DFT-LDA predicts that B6P4SbAs (C222) has a theoretical bandgap of 0.7 eV.
DFT (r2SCAN) gives the (001) surface of AgCuSn intermetallic (I4/mmm) (13.3 Å thick film) a theoretical bandgap of 0.0 eV.